When a neutral Se vacancy (next to 2 Bi and 4 Sb) in a sheet of Bi3Sb3Se4Te5 (30-atom cell, from the pure elements) is calculated with LDA, the defect formation energy is 1.97 eV.

We ran MACE-MPA-0 (machine-learned potential) on a neutral C monovacancy (V_C) (next to 6 Ta) in monoclinic hafnium tantalum carbide (HfTa4C5) in C2/m (30-atom supercell, referenced to the pure elements) and found that its defect formation energy is 0.66 eV.

We ran SCC-DFTB (tight binding) on a neutral Ag self-interstitial (Ag_i) in 4H-Ag in P63/mmc (36-atom supercell, referenced to the pure elements) and found that its defect formation energy is 1.55 eV.

When a neutral I monovacancy (V_I) in cubic Ca3I3P in Pm-3m (28-atom supercell, referenced to the pure elements) is calculated with MACE-MPA-0 (machine-learned potential), the defect formation energy is 3.20 eV.

We ran PET-OMat-S (machine-learned potential) on neutral In on the Cu site (In_Cu) in 3R-CuInO2 (28-atom supercell at -2% equibiaxial strain parallel to (0001), pure elements as reservoirs) and found that its defect formation energy is 0.28 eV.

When a neutral Te vacancy in Pb3Se2Te in Immm (30-atom cell, from the pure elements) is calculated with PBEsol (remark: doubtful), the defect formation energy is 1.55 eV.

When a neutral Cu interstitial in CaCN2 in R-3m (32-atom cell, from the pure elements) is calculated with r2SCAN, the defect formation energy is 3.99 eV.

We ran PET-OMat-S+D3(BJ) (machine-learned potential) on a neutral Mo monovacancy (V_Mo) in trigonal MoS3SeW in P3m1 (24-atom supercell, referenced to the pure elements) and found that its defect formation energy is 5.53 eV.